{"formula": "CaZn2O3", "sg": "C2", "xc": "DFT-PBEsol", "avg. NN distance at the Ca site (4 neighbors) [Å]": 2.219}
{"formula": "Ag2CaO2", "sg": "C2/c", "xc": "DFT-PBE", "avg. NN distance at the Ca site (4 neighbors) [Å]": 2.275}